DFT results

At the ωB97X-D3(BJ) level, gaseous Ga(OMe)⁺ (doublet, cation of: methoxogallium) shows a Hirshfeld atomic charge of Ga of 0.74 e, a methoxy group Hirshfeld charge q(OMe) of 0.26 e, a Hirshfeld N_α − N_β for the Ga atom of 0.01 and a Hirshfeld spin population on the methoxy ligand of 0.99. At the LAK on r²SCAN geometries level, an O atom (bonded to 1 In, 1 Ga and 2 Zn; to 1 Ga and 2 Zn without the defect; 2.88 Å from the defect) at an O vacancy holding two H (charge 0; as two H on metals; the missing O was bonded to 2 In and 1 Zn; nearest metals In at 2.1 Å, In at 2.1 Å, Zn at 2.2 Å, In at 3.2 Å and Zn at 3.2 Å) in a-In–Ga–Zn–O with cation ratio In:Ga:Zn = 5:1:3 (remark: such values missed their lab check; a learned potential made the glass; the sign means little, as η is near 1) shows a ¹⁷O NMR quadrupolar coupling parameter C_Q of -2.35 MHz. At the PBEsol at r²SCAN's lattice level, interstitial H next to interstitial H in monoclinic ZrO2 [P21/c] (charge 0, C1 symmetry, local vibrational mode: the 2nd highest of 4, a rattling of H2 mixed with its rotation, which is far from harmonic) shows a harmonic vibrational frequency of 1184 cm^-1. At the HSE06 ΔSCF on r²SCAN geometries level, a Zn atom (neighbours O at 1.93, 1.94 and 1.99 Å; H at 1.72 and 1.90 Å; nearest metal Ga at 2.91 Å; 1.72 Å from the defect) at an O vacancy holding two H (charge 0; as two H on metals; the missing O was bonded to 2 In and 2 Zn; nearest metals Zn at 1.8 Å, In at 2.2 Å, In at 2.4 Å, Zn at 3.0 Å and Ga at 3.4 Å) in amorphous In-Ga-Zn oxide (In:Ga:Zn = 1:1:2) (remark: not checked against measurements; a learned potential made the glass) shows a core-electron binding energy shift ΔCEBE of Zn 2p from the Zn mean in the defect-free film of -0.57 eV. According to r²SCAN on PBEsol geometries, Al on Rh's site at the 1/2⟨110⟩ edge dislocation in Rh [Fm-3m] (Burgers vector 1/2⟨110⟩, line along ⟨112⟩, glide plane (111), one defect per 9.3 Å of line) (remark: this method missed its lab check in other metals) has an E_b to the dislocation, positive if attractive of 0.27 eV. According to harmonic transition-state theory on RPBE//rev-vdW-DF2, the reaction Ti(CH3)Cl3* + Al* → Ti(CH3)Cl2* + AlCl* on Al-terminated γ-TiAl(110) (remark: may include the slab's own magnetism) has a common logarithm of the rate constant of the back reaction in s⁻¹ per site, at 300 °C and unit coverages of 3.8. At the DFT-r2SCAN level, 4H-SiC (space group P6₃mc) in which Al replaces 2.78% of the Si atoms (1.3×10²¹ cm⁻³) (periodic array of neutral dopants, site beside 4 C (hexagonal), at the undoped r2SCAN lattice, site symmetry 3m) (remark: not checked against measurements; another form is close in energy, and other methods may prefer it) shows a (E_VBM − E_F)_SOC − (E_VBM − E_F)_noSOC for the rigid-band pristine host with the same number of holes of 0.004 eV. At the transition-state theory with Eckart tunneling on ωB97M-V//ωB97X-D3(BJ) level, the gas-phase oxidative addition Rh(C2H4)(acac) + H2O → RhH(C2H4)(acac)(OH) (acac: acetylacetonate) (remark: this method missed its lab check on rates; may be far slower at low pressure) shows a log10 of the reaction efficiency k/k_coll at 100 °C in the high-pressure limit of -7.1, a log10 of the reaction efficiency k/k_coll at 200 °C in the high-pressure limit of -6.6, a log10 of the reaction efficiency k/k_coll at 300 °C in the high-pressure limit of -6.3 and a log10 of the reaction efficiency k/k_coll at 400 °C in the high-pressure limit of -6.0.